Simulation summary

| compound | symmetry | system | functional | remark | result |
|---|---|---|---|---|---|
| H diffusion along the Ir Σ5(001) twist GB (fcc) | - | - | DFT (r2SCAN) | this method missed its lab check | migration barrier of the interstitial H (along [310]) 0.48 eV; migration barrier of the interstitial H (along [-130]) 0.48 eV |
| amorphous ternary oxide containing indium and gallium in a mole ratio of 1 to 5 | - | O atom (bonded to 2 In and 1 Ga; to 2 In and 2 Ga without the defect; 1.83 Å from the defect) at an O vacancy (charge +2; the missing O was bonded to 1 In and 2 Ga; nearest metals Ga at 1.9 Å, In at 2.2 Å, Ga at 2.3 Å, Ga at 3.2 Å and Ga at 3.3 Å) | DFT (r2SCAN) | such values missed their lab check; a learned potential made the glass | quadrupole coupling C_Q of ¹⁷O 4.74 MHz; field-gradient asymmetry η 0.49 |
| layered hexagonal (held flat) AlN with Ti on 2.08% of the cation sites and C on 2.08% of the anion sites | - | stress-free, one quasi-random Al47TiCN47 cell | r²SCAN+rVV10 | - | mean Bader charge of Al 2.53 e; mean Bader charge of Ti 2.02 e; mean Bader charge of N -2.51 e; mean Bader charge of C -2.83 e |
| Al$_7$BN$_8$ | Cm, No. 8 | Co interstitial (Co$_\text{i}$), an ordered alloy, with the pure elements as reservoirs | hybrid DFT (HSE06) | a lower state may be missing; a hybrid suits this metal reservoir poorly; not checked against measurements | formation energy with Fermi level at valence band top (charge -1) 6.91 eV |
| InAlP2 (P-4m2) with Se on 1.56% of the P sites (3.4×10²⁰ cm⁻³) | - | ordered alloy, periodic array of neutral dopants, at the undoped r2SCAN lattice, no spin-orbit coupling | TASK on r²SCAN geometries | not checked against measurements | energy of the conduction valley at 0.21 of the way from Γ to Z relative to the band edge (undoped host) 0.109 eV; change on doping in the energy of the conduction valley at 0.21 of the way from Γ to Z relative to the band edge 0.004 eV; energy of the conduction valley at R relative to the band edge (undoped host) 0.103 eV; change on doping in the energy of the conduction valley at R relative to the band edge 0.008 eV |
| elementary step SiH$_2$Cl$_2$* → SiHCl$_2$* + H* on the Cl-precovered (8.8 per nm²) Si-terminated RhSi(011) surface of MnP type, axes b < a < c | - | 1.58 nm² cell | optB88-vdW//rev-vdW-DF2 | not checked against measurements; the layer rearranges into a higher form than its reference, and a lower one may exist; an adsorbed state may be short-lived | reaction energy (each species adsorbed separately) -0.07 eV |
| pristine ZrN(100) | - | ordered monolayer of the phosphonic acid C18H39O3P (R-PO(OH)2 → RPO3H* + ½ H2, R = octadecyl), 4.77 molecules per nm², 1 per cell | r²SCAN+rVV10 on rev-vdW-DF2 geometries | not checked against measurements | reaction energy per molecule (from the uncoated surface and the gas, negative if favourable) -5.57 eV; work function of the uncoated surface 2.29 eV |
| amorphous In-Ga-Zn oxide (In:Ga:Zn = 1:4:1) | - | O atom (neighbours Ga at 1.85 Å (which has 4 O), Ga at 1.94 Å (4 O), In at 2.14 Å (5 O)), defect-free, quenched sample 6, 1 eV broadening, energy scale calibrated to ZnO's measured peak | r²SCAN with half a core hole | not checked against measurements; a learned potential made the glass | peak cross-section of the O K-edge absorption (1st of 4 peaks) 1.27 Mb; peak cross-section of the O K-edge absorption (2nd of 4 peaks) 1.17 Mb; peak cross-section of the O K-edge absorption (3rd of 4 peaks) 0.49 Mb; peak cross-section of the O K-edge absorption (4th of 4 peaks) 0.49 Mb |
| gas-phase dissociative ionization e⁻ + Y(vinyl)3 → Y(vinyl)2 + C2H3⁺ + 2 e⁻ | - | - | PBE0-D3(BJ)//ωB97X-D3(BJ) | not checked against measurements | thermochemical threshold energy at 0 K 12.06 eV |
| bare rutile TiO2(110) | - | ordered monolayer of the carboxylic acid C5H10O2 (R-COOH → RCOO* + H*, R = butyl, H* on a surface anion), 3.49 molecules per nm², 2 per cell | optB88-vdW on rev-vdW-DF2 geometries | not checked against measurements; sensitive to the slab's thickness; protons moved, so the layer isn't quite the equation's product | reaction energy per molecule (from the uncoated surface and the gas, negative if favourable) -2.15 eV |
| gaseous SnI4 | - | - | ωB97X-D3(BJ) | - | dipole moment 0.02 D |
| amorphous ternary oxide containing gallium and zinc in a mole ratio of 5 to 1 | - | O atom (bonded to 2 Ga and 1 Zn at 1.81 to 2.02 Å), defect-free, quenched sample 4 | DFT (r2SCAN) | such values missed their lab check; a learned potential made the glass | quadrupole coupling C_Q of ¹⁷O 5.30 MHz; field-gradient asymmetry η 0.44 |
| ligand redistribution Rh(CH$_2$CHCH$_2$)(CO)$_2$(g) + SiCl(CH$_3$)$_3$(g) → RhCl(CO)$_2$(g) + Si(CH$_2$CHCH$_2$)(CH$_3$)$_3$(g) | - | - | transition-state theory with Eckart tunneling on r²SCAN-D4//ωB97X-D3(BJ) | not checked against measurements | log10 of the rate constant in cm³ molecule⁻¹ s⁻¹ (100 °C, high-pressure limit) -31.8; log10 of the rate constant in cm³ molecule⁻¹ s⁻¹ (200 °C, high-pressure limit) -28.5; log10 of the rate constant in cm³ molecule⁻¹ s⁻¹ (300 °C, high-pressure limit) -26.3; log10 of the rate constant in cm³ molecule⁻¹ s⁻¹ (400 °C, high-pressure limit) -24.8 |
| reactant complex of the gas-phase ligand exchange Sb(N(CH3)2)3 + SiH2Cl2 → Sb(N(CH3)2)2Cl + SiH2ClN(CH3)2 | - | singlet | r²SCAN-D4//ωB97X-D3(BJ) | not checked against measurements | enthalpy at 298 K relative to the separated reactants -28.5 kJ/mol |
| Σ19 (116)[1$\bar{1}$0] symmetric tilt bicrystal of bcc Mo with Mg at the grain boundary | - | substituting for Mo, 3.27 solute atoms per nm² | PBEsol + Landauer transport | the same calculation in r2SCAN missed its lab check on pure metals' clean boundaries; may not be converged | specific resistance added to the clean boundary's 0.039 fΩ m²; specific resistance 0.859 fΩ m²; mean electron reflection probability 52.2 %; Landauer conductance per area 0.6082 ×10¹⁵ S/m² |
| 2H-tungsten diselenide | - | O-vacancy pair (OSe–VW), 2H polytype, at the measured lattice, charge -1, Cs symmetry, atom: the defect's O, with 2 W as neighbours | DFT (r2SCAN) | the ground state's spin is unsure | bond angle W-O-W 99 degrees |